Computed values

substrate-free HfO2 film 6 cation layers thick, cut parallel to the (001) plane of the antipolar Pbca crystal, Miller indices on a 10.0 × 5.2 × 5.0 Å lattice, bare, 1 Si dopant(s) on Hf sites per 52 Å², dopants in the first cation plane by r2SCAN on r2SCAN+rVV10 geometries (remark: the same calculation in r2SCAN+rVV10 missed its lab check) => segregation energy from the film's middle (negative if favorable) -2.417 eV per Si